Computed values

formula, symmetry, functional, result
Sr3MgIrO6, R-3c, DFT-r2SCAN, one-dimensional rms displacement of Sr atoms at 298 K 0.075 Å; one-dimensional rms displacement of Mg atoms at 298 K 0.079 Å; one-dimensional rms displacement of Ir atoms at 298 K 0.055 Å; one-dimensional rms displacement of O atoms at 298 K 0.084 Å
CH₄N₃Rb, "Pnma, No. 62", r2SCAN+rVV10, one-dimensional rms displacement of Rb atoms at 298 K 0.147 Å; one-dimensional rms displacement of C atoms at 298 K 0.124 Å; one-dimensional rms displacement of N atoms at 298 K 0.151 Å; one-dimensional rms displacement of H atoms at 298 K 0.185 Å
Ca₂Mn(PO₄)₂·2H₂O, "P-1, No. 2", r2SCAN+U, one-dimensional rms displacement of Ca atoms at 298 K 0.086 Å; one-dimensional rms displacement of Mn atoms at 298 K 0.090 Å; one-dimensional rms displacement of H atoms at 298 K 0.149 Å; one-dimensional rms displacement of P atoms at 298 K 0.072 Å; one-dimensional rms displacement of O atoms at 298 K 0.094 Å
Zn5Al2S8, I-4m2, DFT-r2SCAN, one-dimensional rms displacement of Zn atoms at 298 K 0.105 Å; one-dimensional rms displacement of Al atoms at 298 K 0.093 Å; one-dimensional rms displacement of S atoms at 298 K 0.093 Å